Simulation summary

- hydroxylated α-cristobalite SiO₂(101) (single silanols, 4.9 OH/nm²), reaction La-O-H* + Zr(NMe2)4 → La-O-Zr(NMe2)3* + HNMe2 (next cycle's ligand exchange; following O-H* + LaCp3 → O-La(C5H5)2* + CpH and then O-La(C5H5)2* + H2O → O-La(C5H5)(OH)* + CpH and then O-La(C5H5)(OH)* + H2O → O-La(OH)2* + CpH; the grafted La is bonded to two O and two OH of the surface), cell area 1.63 nm²: r2SCAN+rVV10 (remark: the starting surface has a lower form) H-N distance at the transition state (a bond that the reaction forms) 1.43 Å, Zr-O distance at the transition state (a bond that the reaction forms) 2.11 Å, O-H distance at the transition state (a bond that the reaction breaks) 1.14 Å, Zr-N distance at the transition state (a bond that the reaction breaks) 2.25 Å, lower bound on the transition state's imaginary frequency 918 cm-1
- hydroxylated hexagonal La2O3(0001), with 10.0 OH per nm², reaction O-H* + HfCp(NMe2)3 → O-Hf(C5H5)(NMe2)2* + HNMe2 (first ligand exchange), cell area 1.20 nm²: r2SCAN+rVV10 H-N distance at the transition state (a bond that the reaction forms) 1.38 Å, Hf-O distance at the transition state (a bond that the reaction forms) 2.15 Å, O-H distance at the transition state (a bond that the reaction breaks) 1.16 Å, Hf-N distance at the transition state (a bond that the reaction breaks) 2.29 Å, lower bound on the transition state's imaginary frequency 890 cm-1
- hydroxylated bixbyite In₂O₃(111) surface with a bridging OH density of 3.4 nm⁻², reaction O-H* + ZrCp(NMe2)3 → O-Zr(C5H5)(NMe2)2* + HNMe2 (first ligand exchange), 1.78 nm² supercell: r2SCAN+rVV10 H-N distance at the transition state (a bond that the reaction forms) 1.36 Å, Zr-O distance at the transition state (a bond that the reaction forms) 2.10 Å, O-H distance at the transition state (a bond that the reaction breaks) 1.16 Å, Zr-N distance at the transition state (a bond that the reaction breaks) 2.28 Å, lower bound on the transition state's imaginary frequency 551 cm-1
- hydroxylated m-HfO₂(001) (7.6 bridging OH nm⁻²), reaction O-H* + Ta(NMe2)5 → O-Ta(NMe2)4* + HNMe2 (first ligand exchange), 1.06 nm² supercell: r2SCAN+rVV10 (remark: crowded by its periodic images) H-N distance at the transition state (a bond that the reaction forms) 1.36 Å, Ta-O distance at the transition state (a bond that the reaction forms) 2.15 Å, O-H distance at the transition state (a bond that the reaction breaks) 1.13 Å, Ta-N distance at the transition state (a bond that the reaction breaks) 2.28 Å, lower bound on the transition state's imaginary frequency 299 cm-1